DFT results

We ran r²SCAN on Tl3BaCl5 (I4/mmm) and found that its heat of formation is -1.7 eV atom⁻¹.
We ran r²SCAN on LiCr2O4 (P2/m) and found that its heat of formation is -2.2 eV atom⁻¹.
When BaAgP (I41md) is calculated with r²SCAN+rVV10, the heat of formation is -0.9 eV atom⁻¹.
When Ca3In2As4 (Pnnm) is calculated with r²SCAN, the heat of formation is -1.0 eV atom⁻¹.